With RPBE//rev-vdW-DF2, we obtain for the formation of solid molybdenum from MoBr₄(g) and 4/3 (CH₃)₃CNH₂(g) with evolution of 4/3 CH₃C(CH₂)CH₃(g), 2/3 N₂(g) and 4 HBr(g) (remark: this method missed its lab check, putting depositions too far uphill) a ΔE_elec of reaction of 2.58 eV, a ΔrG at 200 °C, pi = 1 bar for every gas of -0.37 eV, a ΔrG at 300 °C, pi = 1 bar for every gas of -0.87 eV and a ΔrG at 400 °C, pi = 1 bar for every gas of -1.36 eV. With optB88-vdW//rev-vdW-DF2, we obtain for Ru(s) formation from Ru(PF₃)₅(g) and 5 N₂O(g) with 5 POF₃(g) and 5 N₂(g) as by-products (remark: this method missed its lab check, putting depositions too far uphill) a ΔE_elec of reaction of -13.31 eV, a ΔrG at 200 °C, pi = 1 bar for every gas of -16.35 eV, a ΔrG at 300 °C, pi = 1 bar for every gas of -16.91 eV and a ΔrG at 400 °C, pi = 1 bar for every gas of -17.47 eV. With optB88-vdW//rev-vdW-DF2, we obtain for the reaction Rh(C2H4)2Cp(g) + 9 HCOOH(g) → Rh(s) + 18 CO(g) + 31/2 H2(g) (remark: this method missed its lab check, putting depositions too far uphill) a ΔE_elec of reaction of 19.86 eV, a ΔrG at 200 °C, pi = 1 bar for every gas of 0.52 eV, a ΔrG at 300 °C, pi = 1 bar for every gas of -2.69 eV and a ΔrG at 400 °C, pi = 1 bar for every gas of -5.92 eV.